Relaxed structures from a DFT study of these cases:
- a 2-atom Zn cluster on bare GaN(10-10)
- a single Zn adatom on bare GaN(10-10)
- a 3-atom Zn cluster on bare GaN(10-10)
- a 4-atom Zn cluster on bare GaN(10-10)
- a 5-atom Zn cluster on bare GaN(10-10)
- a 6-atom Zn cluster on bare GaN(10-10)

They can include metastable forms and reference structures, such as a clean host or a free molecule. Learned potentials proposed many of the starting structures, and made any amorphous part.

A slab (Ga48N48Zn6), relaxed in r2SCAN+rVV10 with the first 48 atoms held:
102
Lattice="10.8451 0 0 -4.9375 9.0948 0 0 0 27.6" pbc="T T F"
N 8.517 0.959 2
N 0.464 2.475 2
N 3.256 3.991 2
N 6.048 5.507 2
N -2.005 7.022 2
N 0.787 8.538 2
Ga 1.319 0.9 2.248
Ga 4.111 2.416 2.248
Ga 6.903 3.932 2.248
Ga -1.15 5.448 2.248
Ga 1.642 6.964 2.248
Ga 4.434 8.479 2.248
Ga 6.825 0.746 2.797
Ga -1.228 2.262 2.797
Ga 1.564 3.778 2.797
Ga 4.356 5.293 2.797
Ga -3.697 6.809 2.797
Ga -0.904 8.325 2.797
N 3.105 0.939 2.882
N 5.898 2.455 2.882
N -2.156 3.97 2.882
N 0.637 5.486 2.882
N 3.429 7.002 2.882
N -4.624 8.518 2.882
N 7.118 0.207 4.729
N -0.935 1.723 4.729
N 1.857 3.238 4.729
N 4.649 4.754 4.729
N -3.404 6.27 4.729
N -0.612 7.786 4.729
Ga -0.011 0.02 4.779
Ga 2.781 1.536 4.779
Ga 5.573 3.052 4.779
Ga -2.48 4.567 4.779
Ga 0.312 6.083 4.779
Ga 3.105 7.599 4.779
N 1.699 0.199 5.649
Ga 8.215 1.514 5.622
N 4.491 1.715 5.649
Ga 0.162 3.03 5.622
N 7.284 3.231 5.649
Ga 2.955 4.546 5.622
N -0.77 4.747 5.649
Ga 5.747 6.062 5.622
N 2.023 6.263 5.649
Ga -2.306 7.578 5.622
N 4.815 7.778 5.649
Ga 0.486 9.093 5.622
Ga 1.396 0.765 7.496
N 8.517 0.958 7.469
Ga 4.182 2.276 7.507
N 0.463 2.474 7.469
Ga 6.969 3.795 7.488
N 3.264 4.003 7.493
Ga -1.071 5.319 7.489
N 6.054 5.512 7.478
Ga 1.721 6.828 7.509
N -2.012 7.021 7.48
Ga 4.506 8.34 7.495
N 0.773 8.538 7.494
Ga 6.824 0.777 8.371
N 3.086 0.953 8.41
Ga 9.608 2.275 8.382
N 5.886 2.486 8.403
Ga 1.539 3.799 8.367
N -2.164 3.986 8.367
Ga 4.373 5.327 8.397
N 0.614 5.515 8.407
Ga -3.706 6.825 8.4
N 3.427 7.028 8.413
Ga -0.94 8.329 8.398
N -4.634 8.535 8.392
N 7.123 0.187 10.227
N 9.91 1.712 10.205
N 1.873 3.226 10.22
Ga -2.459 4.529 10.19
N -3.39 6.249 10.232
Ga 5.91 9.083 10.228
Ga 2.812 1.515 10.291
Ga 5.566 3.014 10.288
N 4.697 4.765 10.296
Ga 0.346 6.07 10.298
Ga 3.111 7.561 10.299
N -0.647 7.753 10.304
Ga 5.348 0.123 10.872
Ga 2.894 4.678 10.868
N 4.492 1.712 11.145
N 7.297 3.198 11.115
N -0.749 4.707 11.109
N 2.026 6.259 11.148
N 1.682 0.214 11.182
Ga 8.209 1.524 11.197
Ga 0.162 3.035 11.175
N 4.822 7.789 11.193
Ga 5.773 6.119 11.262
Ga -2.373 7.602 11.254
Zn 0.962 1.334 12.694
Zn 4.274 9.015 12.701
Zn 7.112 4.111 12.804
Zn -1.39 5.191 12.859
Zn -3.378 6.389 13.335
Zn -4.54 8.376 14.041

A slab (Ga48N48Zn6), relaxed in r2SCAN+rVV10 with the first 48 atoms held:
102
Lattice="10.8451 0 0 -4.9375 9.0948 0 0 0 27.6" pbc="T T F"
N 8.517 0.959 2
N 0.464 2.475 2
N 3.256 3.991 2
N 6.048 5.507 2
N -2.005 7.022 2
N 0.787 8.538 2
Ga 1.319 0.9 2.248
Ga 4.111 2.416 2.248
Ga 6.903 3.932 2.248
Ga -1.15 5.448 2.248
Ga 1.642 6.964 2.248
Ga 4.434 8.479 2.248
Ga 6.825 0.746 2.797
Ga -1.228 2.262 2.797
Ga 1.564 3.778 2.797
Ga 4.356 5.293 2.797
Ga -3.697 6.809 2.797
Ga -0.904 8.325 2.797
N 3.105 0.939 2.882
N 5.898 2.455 2.882
N -2.156 3.97 2.882
N 0.637 5.486 2.882
N 3.429 7.002 2.882
N -4.624 8.518 2.882
N 7.118 0.207 4.729
N -0.935 1.723 4.729
N 1.857 3.238 4.729
N 4.649 4.754 4.729
N -3.404 6.27 4.729
N -0.612 7.786 4.729
Ga -0.011 0.02 4.779
Ga 2.781 1.536 4.779
Ga 5.573 3.052 4.779
Ga -2.48 4.567 4.779
Ga 0.312 6.083 4.779
Ga 3.105 7.599 4.779
N 1.699 0.199 5.649
Ga 8.215 1.514 5.622
N 4.491 1.715 5.649
Ga 0.162 3.03 5.622
N 7.284 3.231 5.649
Ga 2.955 4.546 5.622
N -0.77 4.747 5.649
Ga 5.747 6.062 5.622
N 2.023 6.263 5.649
Ga -2.306 7.578 5.622
N 4.815 7.778 5.649
Ga 0.486 9.093 5.622
Ga 1.394 0.765 7.514
N 8.525 0.958 7.466
Ga 4.181 2.282 7.496
N 0.468 2.486 7.493
Ga 6.976 3.804 7.486
N 3.256 3.992 7.469
Ga -1.073 5.311 7.502
N 6.047 5.507 7.469
Ga 1.709 6.821 7.498
N -2.021 7.018 7.494
Ga 4.519 8.342 7.491
N 0.783 8.539 7.483
Ga -0.929 8.35 8.35
Ga 6.837 0.777 8.365
N 3.102 0.974 8.428
Ga 9.594 2.269 8.382
N 5.891 2.473 8.379
Ga 1.579 3.811 8.387
N 8.677 3.992 8.396
Ga 4.346 5.312 8.387
N 0.618 5.509 8.428
Ga 7.1 6.824 8.398
N 3.417 7.021 8.36
N 6.201 8.545 8.408
N 7.15 0.207 10.207
N 9.894 1.714 10.238
Ga 5.618 3.062 10.217
Ga 8.355 4.526 10.246
N 4.659 4.741 10.184
Ga 3.131 7.566 10.201
Ga 10.833 0.002 10.306
Ga 2.776 1.511 10.332
N 1.9 3.248 10.281
Ga 0.346 6.053 10.317
N 7.414 6.236 10.273
N -0.62 7.751 10.27
Ga 5.406 0.088 10.846
Ga 0.116 3.116 10.853
Ga -2.424 7.705 10.898
N 1.684 0.209 11.144
N 2.035 6.283 11.112
N 4.795 7.786 11.146
N 4.53 1.696 11.166
N 7.287 3.224 11.158
Ga 2.994 4.589 11.236
N -0.768 4.726 11.189
Ga 5.678 6.07 11.289
Ga 8.215 1.529 11.361
Zn 3.876 8.724 12.762
Zn 4.693 2.598 12.919
Zn 6.798 4.182 12.932
Zn -1.715 4.862 12.996
Zn 2.695 6.607 13.028
Zn 4.499 4.945 13.285

A slab (Ga48N48Zn6), relaxed in r2SCAN+rVV10 with the first 48 atoms held:
102
Lattice="10.8451 0 0 -4.9375 9.0948 0 0 0 27.6" pbc="T T F"
N 8.517 0.959 2
N 0.464 2.475 2
N 3.256 3.991 2
N 6.048 5.507 2
N -2.005 7.022 2
N 0.787 8.538 2
Ga 1.319 0.9 2.248
Ga 4.111 2.416 2.248
Ga 6.903 3.932 2.248
Ga -1.15 5.448 2.248
Ga 1.642 6.964 2.248
Ga 4.434 8.479 2.248
Ga 6.825 0.746 2.797
Ga -1.228 2.262 2.797
Ga 1.564 3.778 2.797
Ga 4.356 5.293 2.797
Ga -3.697 6.809 2.797
Ga -0.904 8.325 2.797
N 3.105 0.939 2.882
N 5.898 2.455 2.882
N -2.156 3.97 2.882
N 0.637 5.486 2.882
N 3.429 7.002 2.882
N -4.624 8.518 2.882
N 7.118 0.207 4.729
N -0.935 1.723 4.729
N 1.857 3.238 4.729
N 4.649 4.754 4.729
N -3.404 6.27 4.729
N -0.612 7.786 4.729
Ga -0.011 0.02 4.779
Ga 2.781 1.536 4.779
Ga 5.573 3.052 4.779
Ga -2.48 4.567 4.779
Ga 0.312 6.083 4.779
Ga 3.105 7.599 4.779
N 1.699 0.199 5.649
Ga 8.215 1.514 5.622
N 4.491 1.715 5.649
Ga 0.162 3.03 5.622
N 7.284 3.231 5.649
Ga 2.955 4.546 5.622
N -0.77 4.747 5.649
Ga 5.747 6.062 5.622
N 2.023 6.263 5.649
Ga -2.306 7.578 5.622
N 4.815 7.778 5.649
Ga 0.486 9.093 5.622
Ga 1.382 0.763 7.486
N 8.525 0.971 7.491
Ga 4.191 2.288 7.486
N 0.469 2.48 7.482
Ga 6.984 3.799 7.507
N 3.249 3.989 7.482
Ga -1.08 5.31 7.496
N 6.034 5.507 7.492
Ga 1.719 6.829 7.497
N -2.005 7.022 7.466
Ga 4.502 8.339 7.505
N 0.787 8.538 7.467
Ga 6.8 0.767 8.364
N 3.094 0.959 8.36
Ga -1.216 2.298 8.392
N 5.879 2.485 8.397
Ga 1.555 3.795 8.398
N -2.156 3.999 8.418
Ga 4.32 5.302 8.393
N 0.629 5.5 8.391
Ga -3.699 6.84 8.366
N 3.406 7.017 8.415
Ga -0.914 8.341 8.377
N -4.639 8.548 8.395
N 7.139 0.195 10.211
Ga 2.804 1.493 10.184
N 1.869 3.217 10.246
Ga 0.322 6.062 10.224
N 7.442 6.248 10.215
N -0.611 7.779 10.191
N -0.888 1.734 10.296
Ga 5.612 3.04 10.281
Ga 8.371 4.536 10.311
N 4.613 4.721 10.3
Ga 3.131 7.58 10.305
Ga 5.886 9.074 10.276
Ga 8.15 1.647 10.864
Ga 5.673 6.189 10.866
N 1.715 0.155 11.084
N 4.522 1.671 11.077
N 7.284 3.228 11.146
N 4.817 7.777 11.144
Ga 0.174 3.101 11.233
Ga 2.886 4.583 11.231
N -0.763 4.772 11.203
N 1.996 6.279 11.198
Ga -2.311 7.574 11.193
Ga 0.493 9.091 11.177
Zn -1.272 6.083 12.74
Zn 1.186 7.418 12.731
Zn 1.529 0.989 12.794
Zn 3.94 2.169 12.826
Zn 1.93 3.217 13.361
Zn 0.791 5.213 13.752

A slab (Ga48N48Zn6), relaxed in r2SCAN+rVV10 with the first 48 atoms held:
102
Lattice="10.8451 0 0 -4.9375 9.0948 0 0 0 27.6" pbc="T T F"
N 8.517 0.959 2
N 0.464 2.475 2
N 3.256 3.991 2
N 6.048 5.507 2
N -2.005 7.022 2
N 0.787 8.538 2
Ga 1.319 0.9 2.248
Ga 4.111 2.416 2.248
Ga 6.903 3.932 2.248
Ga -1.15 5.448 2.248
Ga 1.642 6.964 2.248
Ga 4.434 8.479 2.248
Ga 6.825 0.746 2.797
Ga -1.228 2.262 2.797
Ga 1.564 3.778 2.797
Ga 4.356 5.293 2.797
Ga -3.697 6.809 2.797
Ga -0.904 8.325 2.797
N 3.105 0.939 2.882
N 5.898 2.455 2.882
N -2.156 3.97 2.882
N 0.637 5.486 2.882
N 3.429 7.002 2.882
N -4.624 8.518 2.882
N 7.118 0.207 4.729
N -0.935 1.723 4.729
N 1.857 3.238 4.729
N 4.649 4.754 4.729
N -3.404 6.27 4.729
N -0.612 7.786 4.729
Ga -0.011 0.02 4.779
Ga 2.781 1.536 4.779
Ga 5.573 3.052 4.779
Ga -2.48 4.567 4.779
Ga 0.312 6.083 4.779
Ga 3.105 7.599 4.779
N 1.699 0.199 5.649
Ga 8.215 1.514 5.622
N 4.491 1.715 5.649
Ga 0.162 3.03 5.622
N 7.284 3.231 5.649
Ga 2.955 4.546 5.622
N -0.77 4.747 5.649
Ga 5.747 6.062 5.622
N 2.023 6.263 5.649
Ga -2.306 7.578 5.622
N 4.815 7.778 5.649
Ga 0.486 9.093 5.622
Ga 1.395 0.766 7.497
N 8.517 0.958 7.466
Ga 4.178 2.276 7.505
N 0.464 2.475 7.467
Ga 6.967 3.795 7.486
N 3.265 4.003 7.49
Ga -1.07 5.319 7.486
N 6.054 5.512 7.482
Ga 1.723 6.831 7.506
N -2.012 7.021 7.482
Ga 4.505 8.342 7.497
N 0.773 8.538 7.491
Ga 6.823 0.777 8.366
N 3.083 0.954 8.415
Ga -1.238 2.278 8.379
N 5.883 2.485 8.396
Ga 1.539 3.798 8.364
N -2.167 3.99 8.36
Ga 4.369 5.33 8.391
N 0.618 5.517 8.397
Ga -3.706 6.827 8.398
N 3.428 7.03 8.416
Ga -0.941 8.334 8.393
N -4.632 8.533 8.393
Ga 10.844 -0.001 10.227
N 7.119 0.184 10.214
N 9.911 1.715 10.194
N 1.878 3.226 10.21
Ga -2.457 4.525 10.185
N -3.391 6.249 10.245
Ga 2.807 1.516 10.305
Ga 5.563 3.011 10.277
N 4.696 4.765 10.296
Ga 0.351 6.071 10.28
Ga 3.109 7.567 10.307
N -0.649 7.753 10.3
Ga 5.349 0.126 10.866
Ga 2.889 4.678 10.864
N 4.493 1.713 11.145
N 7.3 3.186 11.084
N -0.74 4.704 11.077
N 2.023 6.26 11.146
N 1.674 0.216 11.2
Ga 8.21 1.51 11.194
Ga 0.17 3.029 11.181
Ga 5.758 6.131 11.233
Ga -2.374 7.613 11.234
N 4.82 7.802 11.203
Zn 9.232 0.003 12.735
Zn 0.875 1.364 12.733
Zn 7.122 4.014 12.797
Zn -1.317 5.211 12.825
Zn -3.334 6.241 13.358
Zn -4.461 8.246 13.726

A slab (Ga48N48Zn6), relaxed in r2SCAN+rVV10 with the first 48 atoms held:
102
Lattice="10.8451 0 0 -4.9375 9.0948 0 0 0 27.6" pbc="T T F"
N 8.517 0.959 2
N 0.464 2.475 2
N 3.256 3.991 2
N 6.048 5.507 2
N -2.005 7.022 2
N 0.787 8.538 2
Ga 1.319 0.9 2.248
Ga 4.111 2.416 2.248
Ga 6.903 3.932 2.248
Ga -1.15 5.448 2.248
Ga 1.642 6.964 2.248
Ga 4.434 8.479 2.248
Ga 6.825 0.746 2.797
Ga -1.228 2.262 2.797
Ga 1.564 3.778 2.797
Ga 4.356 5.293 2.797
Ga -3.697 6.809 2.797
Ga -0.904 8.325 2.797
N 3.105 0.939 2.882
N 5.898 2.455 2.882
N -2.156 3.97 2.882
N 0.637 5.486 2.882
N 3.429 7.002 2.882
N -4.624 8.518 2.882
N 7.118 0.207 4.729
N -0.935 1.723 4.729
N 1.857 3.238 4.729
N 4.649 4.754 4.729
N -3.404 6.27 4.729
N -0.612 7.786 4.729
Ga -0.011 0.02 4.779
Ga 2.781 1.536 4.779
Ga 5.573 3.052 4.779
Ga -2.48 4.567 4.779
Ga 0.312 6.083 4.779
Ga 3.105 7.599 4.779
N 1.699 0.199 5.649
Ga 8.215 1.514 5.622
N 4.491 1.715 5.649
Ga 0.162 3.03 5.622
N 7.284 3.231 5.649
Ga 2.955 4.546 5.622
N -0.77 4.747 5.649
Ga 5.747 6.062 5.622
N 2.023 6.263 5.649
Ga -2.306 7.578 5.622
N 4.815 7.778 5.649
Ga 0.486 9.093 5.622
Ga 1.39 0.76 7.51
N 8.519 0.96 7.467
Ga 4.175 2.279 7.488
N 0.461 2.48 7.496
Ga 6.983 3.804 7.488
N 3.259 3.996 7.476
Ga -1.071 5.311 7.51
N 6.042 5.507 7.476
Ga 1.712 6.825 7.493
N -2.008 7.028 7.496
Ga 4.512 8.345 7.493
N 0.786 8.536 7.467
Ga 6.815 0.765 8.36
N 3.096 0.965 8.403
Ga 9.588 2.275 8.381
N 5.886 2.476 8.361
Ga 1.573 3.811 8.387
N 8.672 3.992 8.405
Ga 4.347 5.31 8.404
N 0.635 5.519 8.417
Ga 7.115 6.821 8.387
N 3.42 7.017 8.384
Ga -0.9 8.357 8.38
N 6.193 8.538 8.417
N 7.134 0.178 10.168
Ga 5.578 3.044 10.183
N 4.64 4.77 10.238
Ga 3.135 7.54 10.218
Ga 2.777 1.506 10.29
N 9.895 1.687 10.273
N 1.875 3.239 10.255
Ga -2.454 4.557 10.291
Ga 0.326 6.035 10.31
N 7.429 6.257 10.255
N -0.573 7.777 10.271
Ga -4.917 9.078 10.309
Ga 0.091 3.155 10.872
Ga -2.371 7.706 10.872
Ga 5.439 0.065 11.143
N 1.705 0.197 11.141
Ga 8.151 1.538 11.145
N 4.509 1.717 11.115
N 7.27 3.219 11.118
N -0.771 4.739 11.142
N 2.039 6.261 11.215
N 4.806 7.765 11.213
Ga 2.964 4.552 11.288
Ga 5.737 6.059 11.289
Zn 4.129 2.897 12.722
Zn 6.486 4.184 12.722
Zn 1.636 7.462 12.722
Zn 4.02 8.757 12.72
Zn 6.554 1.249 13.409
Zn 2.559 8.61 14.818

A slab (Ga48N48Zn6), relaxed in r2SCAN+rVV10 with the first 48 atoms held:
102
Lattice="10.8451 0 0 -4.9375 9.0948 0 0 0 27.6" pbc="T T F"
N 8.517 0.959 2
N 0.464 2.475 2
N 3.256 3.991 2
N 6.048 5.507 2
N -2.005 7.022 2
N 0.787 8.538 2
Ga 1.319 0.9 2.248
Ga 4.111 2.416 2.248
Ga 6.903 3.932 2.248
Ga -1.15 5.448 2.248
Ga 1.642 6.964 2.248
Ga 4.434 8.479 2.248
Ga 6.825 0.746 2.797
Ga -1.228 2.262 2.797
Ga 1.564 3.778 2.797
Ga 4.356 5.293 2.797
Ga -3.697 6.809 2.797
Ga -0.904 8.325 2.797
N 3.105 0.939 2.882
N 5.898 2.455 2.882
N -2.156 3.97 2.882
N 0.637 5.486 2.882
N 3.429 7.002 2.882
N -4.624 8.518 2.882
N 7.118 0.207 4.729
N -0.935 1.723 4.729
N 1.857 3.238 4.729
N 4.649 4.754 4.729
N -3.404 6.27 4.729
N -0.612 7.786 4.729
Ga -0.011 0.02 4.779
Ga 2.781 1.536 4.779
Ga 5.573 3.052 4.779
Ga -2.48 4.567 4.779
Ga 0.312 6.083 4.779
Ga 3.105 7.599 4.779
N 1.699 0.199 5.649
Ga 8.215 1.514 5.622
N 4.491 1.715 5.649
Ga 0.162 3.03 5.622
N 7.284 3.231 5.649
Ga 2.955 4.546 5.622
N -0.77 4.747 5.649
Ga 5.747 6.062 5.622
N 2.023 6.263 5.649
Ga -2.306 7.578 5.622
N 4.815 7.778 5.649
Ga 0.486 9.093 5.622
Ga 1.387 0.766 7.491
N 8.514 0.969 7.49
Ga 4.193 2.291 7.491
N 0.463 2.475 7.47
Ga 6.98 3.786 7.518
N 3.254 3.991 7.469
Ga -1.084 5.306 7.494
N 6.036 5.499 7.495
Ga 1.727 6.827 7.492
N -2.006 7.025 7.479
Ga 4.504 8.345 7.506
N 0.796 8.538 7.47
Ga 7.132 6.828 8.348
Ga 6.796 0.767 8.39
N 3.102 0.955 8.376
Ga -1.226 2.301 8.381
N 5.87 2.48 8.421
Ga 1.552 3.798 8.376
N -2.165 4.006 8.425
Ga 4.317 5.3 8.396
N 0.623 5.507 8.365
N 3.414 7.023 8.403
Ga -0.893 8.352 8.359
N -4.628 8.544 8.407
N 7.108 0.196 10.242
Ga 2.832 1.534 10.201
N 1.88 3.223 10.182
Ga 0.324 6.05 10.205
N -0.6 7.781 10.211
N -0.911 1.724 10.255
Ga 5.603 3.022 10.326
Ga -2.451 4.52 10.342
N 4.627 4.717 10.283
N 7.449 6.242 10.271
Ga 3.119 7.592 10.292
Ga 5.87 9.089 10.289
Ga 8.142 1.641 10.873
Ga 5.646 6.184 10.889
Ga -2.347 7.691 10.859
N 1.703 0.202 11.149
N -0.734 4.745 11.148
N 1.994 6.285 11.115
N 4.811 7.782 11.132
N 4.507 1.675 11.179
Ga 0.202 3.041 11.206
N 7.288 3.227 11.157
Ga 2.887 4.585 11.216
Ga 0.501 9.066 11.321
Zn 1.424 1.306 12.782
Zn 1.298 7.309 12.829
Zn 3.774 2.184 12.912
Zn -0.054 5.157 13.003
Zn 1.884 3.639 13.376
Zn 3.056 6.035 13.991

A slab (Ga48N48Zn6), relaxed in r2SCAN+rVV10 with the first 48 atoms held:
102
Lattice="10.8451 0 0 -4.9375 9.0948 0 0 0 27.6" pbc="T T F"
N 8.517 0.959 2
N 0.464 2.475 2
N 3.256 3.991 2
N 6.048 5.507 2
N -2.005 7.022 2
N 0.787 8.538 2
Ga 1.319 0.9 2.248
Ga 4.111 2.416 2.248
Ga 6.903 3.932 2.248
Ga -1.15 5.448 2.248
Ga 1.642 6.964 2.248
Ga 4.434 8.479 2.248
Ga 6.825 0.746 2.797
Ga -1.228 2.262 2.797
Ga 1.564 3.778 2.797
Ga 4.356 5.293 2.797
Ga -3.697 6.809 2.797
Ga -0.904 8.325 2.797
N 3.105 0.939 2.882
N 5.898 2.455 2.882
N -2.156 3.97 2.882
N 0.637 5.486 2.882
N 3.429 7.002 2.882
N -4.624 8.518 2.882
N 7.118 0.207 4.729
N -0.935 1.723 4.729
N 1.857 3.238 4.729
N 4.649 4.754 4.729
N -3.404 6.27 4.729
N -0.612 7.786 4.729
Ga -0.011 0.02 4.779
Ga 2.781 1.536 4.779
Ga 5.573 3.052 4.779
Ga -2.48 4.567 4.779
Ga 0.312 6.083 4.779
Ga 3.105 7.599 4.779
N 1.699 0.199 5.649
Ga 8.215 1.514 5.622
N 4.491 1.715 5.649
Ga 0.162 3.03 5.622
N 7.284 3.231 5.649
Ga 2.955 4.546 5.622
N -0.77 4.747 5.649
Ga 5.747 6.062 5.622
N 2.023 6.263 5.649
Ga -2.306 7.578 5.622
N 4.815 7.778 5.649
Ga 0.486 9.093 5.622
Ga 1.39 0.761 7.508
N 8.519 0.959 7.467
Ga 4.174 2.28 7.488
N 0.462 2.481 7.493
Ga 6.982 3.805 7.488
N 3.26 3.996 7.476
Ga -1.072 5.312 7.508
N 6.041 5.506 7.476
Ga 1.712 6.826 7.493
N -2.009 7.027 7.493
Ga 4.511 8.346 7.493
N 0.786 8.536 7.467
Ga 6.815 0.765 8.359
N 3.096 0.965 8.403
Ga 9.588 2.277 8.375
N 5.886 2.476 8.362
Ga 1.572 3.812 8.382
N 8.672 3.993 8.403
Ga 4.346 5.312 8.403
N 0.634 5.519 8.414
Ga 7.115 6.821 8.383
N 3.42 7.019 8.385
Ga -0.902 8.357 8.375
N 6.195 8.537 8.414
N 7.133 0.179 10.168
Ga 5.577 3.046 10.184
N 1.874 3.24 10.25
N 4.639 4.772 10.239
Ga 3.134 7.544 10.219
Ga 2.776 1.508 10.289
N 9.897 1.687 10.262
Ga -2.453 4.556 10.289
Ga 0.324 6.037 10.303
N 7.43 6.256 10.25
N -0.576 7.778 10.263
Ga -4.916 9.08 10.303
Ga 0.09 3.156 10.865
Ga -2.373 7.707 10.865
Ga 5.435 0.064 11.14
N 1.705 0.198 11.14
Ga 8.153 1.54 11.139
N 4.508 1.718 11.116
N 7.273 3.218 11.115
N -0.771 4.741 11.139
N 2.037 6.261 11.21
N 4.808 7.765 11.211
Ga 2.958 4.553 11.284
Ga 5.736 6.061 11.282
Zn 4.117 2.902 12.723
Zn 6.495 4.188 12.723
Zn 1.596 7.448 12.713
Zn 4.052 8.781 12.714
Zn 6.506 1.331 13.416
Zn 2.553 8.61 14.745

A slab (Ga48N48Zn6), relaxed in PBEsol with the first 48 atoms held:
102
Lattice="10.8451 0 0 -4.9375 9.0948 0 0 0 27.6" pbc="T T F"
N 8.517 0.959 2
N 0.464 2.475 2
N 3.256 3.991 2
N 6.048 5.507 2
N -2.005 7.022 2
N 0.787 8.538 2
Ga 1.319 0.9 2.248
Ga 4.111 2.416 2.248
Ga 6.903 3.932 2.248
Ga -1.15 5.448 2.248
Ga 1.642 6.964 2.248
Ga 4.434 8.479 2.248
Ga 6.825 0.746 2.797
Ga -1.228 2.262 2.797
Ga 1.564 3.778 2.797
Ga 4.356 5.293 2.797
Ga -3.697 6.809 2.797
Ga -0.904 8.325 2.797
N 3.105 0.939 2.882
N 5.898 2.455 2.882
N -2.156 3.97 2.882
N 0.637 5.486 2.882
N 3.429 7.002 2.882
N -4.624 8.518 2.882
N 7.118 0.207 4.729
N -0.935 1.723 4.729
N 1.857 3.238 4.729
N 4.649 4.754 4.729
N -3.404 6.27 4.729
N -0.612 7.786 4.729
Ga -0.011 0.02 4.779
Ga 2.781 1.536 4.779
Ga 5.573 3.052 4.779
Ga -2.48 4.567 4.779
Ga 0.312 6.083 4.779
Ga 3.105 7.599 4.779
N 1.699 0.199 5.649
Ga 8.215 1.514 5.622
N 4.491 1.715 5.649
Ga 0.162 3.03 5.622
N 7.284 3.231 5.649
Ga 2.955 4.546 5.622
N -0.77 4.747 5.649
Ga 5.747 6.062 5.622
N 2.023 6.263 5.649
Ga -2.306 7.578 5.622
N 4.815 7.778 5.649
Ga 0.486 9.093 5.622
Ga 1.393 0.765 7.518
N 8.524 0.959 7.471
Ga 4.18 2.282 7.5
N 0.467 2.486 7.497
Ga 6.976 3.804 7.491
N 3.255 3.992 7.474
Ga -1.072 5.311 7.507
N 6.046 5.509 7.472
Ga 1.71 6.821 7.502
N -2.022 7.019 7.497
Ga 4.518 8.342 7.495
N 0.783 8.54 7.486
Ga 6.836 0.776 8.371
N 3.102 0.974 8.436
Ga 9.595 2.269 8.391
N 5.891 2.473 8.388
Ga 1.579 3.81 8.396
N -2.167 3.992 8.406
Ga 4.346 5.311 8.393
N 0.619 5.51 8.439
Ga 7.101 6.823 8.406
N 3.418 7.021 8.371
Ga -0.928 8.349 8.358
N 6.2 8.545 8.418
N 7.153 0.207 10.219
Ga 5.614 3.062 10.23
N 4.658 4.742 10.195
Ga 3.135 7.565 10.217
Ga 10.836 0.002 10.318
Ga 2.773 1.512 10.342
N 9.889 1.712 10.255
N 1.9 3.251 10.296
Ga 8.354 4.526 10.259
Ga 0.348 6.054 10.33
N 7.413 6.235 10.282
N -0.619 7.751 10.28
Ga 5.404 0.091 10.852
Ga 0.111 3.122 10.862
Ga -2.424 7.705 10.909
N 2.034 6.286 11.138
N 1.684 0.211 11.163
N 4.524 1.696 11.185
N 7.284 3.224 11.177
N -0.77 4.733 11.209
N 4.8 7.788 11.167
Ga 2.998 4.588 11.253
Ga 5.68 6.067 11.303
Ga 8.208 1.528 11.369
Zn 3.876 8.722 12.775
Zn 4.683 2.624 12.923
Zn 6.789 4.187 12.945
Zn -1.739 4.884 13.003
Zn 2.706 6.605 13.047
Zn 4.508 4.966 13.313

A slab (Ga48N48Zn6), relaxed in rev-vdW-DF2 with the first 48 atoms held:
102
Lattice="10.8451 0 0 -4.9375 9.0948 0 0 0 27.6" pbc="T T F"
N 8.517 0.959 2
N 0.464 2.475 2
N 3.256 3.991 2
N 6.048 5.507 2
N -2.005 7.022 2
N 0.787 8.538 2
Ga 1.319 0.9 2.248
Ga 4.111 2.416 2.248
Ga 6.903 3.932 2.248
Ga -1.15 5.448 2.248
Ga 1.642 6.964 2.248
Ga 4.434 8.479 2.248
Ga 6.825 0.746 2.797
Ga -1.228 2.262 2.797
Ga 1.564 3.778 2.797
Ga 4.356 5.293 2.797
Ga -3.697 6.809 2.797
Ga -0.904 8.325 2.797
N 3.105 0.939 2.882
N 5.898 2.455 2.882
N -2.156 3.97 2.882
N 0.637 5.486 2.882
N 3.429 7.002 2.882
N -4.624 8.518 2.882
N 7.118 0.207 4.729
N -0.935 1.723 4.729
N 1.857 3.238 4.729
N 4.649 4.754 4.729
N -3.404 6.27 4.729
N -0.612 7.786 4.729
Ga -0.011 0.02 4.779
Ga 2.781 1.536 4.779
Ga 5.573 3.052 4.779
Ga -2.48 4.567 4.779
Ga 0.312 6.083 4.779
Ga 3.105 7.599 4.779
N 1.699 0.199 5.649
Ga 8.215 1.514 5.622
N 4.491 1.715 5.649
Ga 0.162 3.03 5.622
N 7.284 3.231 5.649
Ga 2.955 4.546 5.622
N -0.77 4.747 5.649
Ga 5.747 6.062 5.622
N 2.023 6.263 5.649
Ga -2.306 7.578 5.622
N 4.815 7.778 5.649
Ga 0.486 9.093 5.622
Ga 1.394 0.761 7.536
N 8.524 0.959 7.485
Ga 4.183 2.278 7.519
N 0.466 2.486 7.511
Ga 6.979 3.8 7.51
N 3.256 3.993 7.488
Ga -1.07 5.307 7.526
N 6.046 5.508 7.489
Ga 1.712 6.818 7.52
N -2.022 7.019 7.511
Ga 4.52 8.337 7.513
N 0.783 8.541 7.501
Ga 6.838 0.772 8.407
Ga 9.597 2.265 8.424
N 5.891 2.475 8.428
Ga 1.58 3.805 8.426
N -2.168 3.992 8.444
Ga 4.349 5.306 8.431
Ga 7.105 6.817 8.441
N 3.418 7.021 8.408
Ga -0.927 8.346 8.389
N 3.099 0.974 8.473
N 0.62 5.51 8.472
N 6.201 8.544 8.455
N 4.656 4.739 10.248
N 7.159 0.208 10.269
N 9.888 1.707 10.301
Ga 5.618 3.057 10.287
N 1.902 3.247 10.336
Ga 8.363 4.522 10.314
N 7.415 6.232 10.333
Ga 3.14 7.559 10.268
N -0.621 7.747 10.321
Ga 2.779 1.507 10.395
Ga 0.348 6.047 10.379
Ga 5.898 9.087 10.369
Ga 5.409 0.081 10.924
Ga 0.118 3.11 10.942
Ga -2.421 7.7 10.993
N 1.679 0.216 11.244
N 2.031 6.295 11.209
N 4.796 7.783 11.241
N 4.528 1.695 11.257
N 7.285 3.233 11.257
Ga 2.994 4.585 11.322
N -0.767 4.73 11.28
Ga 8.21 1.527 11.431
Ga 5.682 6.058 11.37
Zn 3.902 8.733 12.885
Zn 4.665 2.587 13.054
Zn 6.8 4.188 13.058
Zn -1.697 4.944 13.136
Zn 2.639 6.62 13.17
Zn 4.484 4.968 13.42
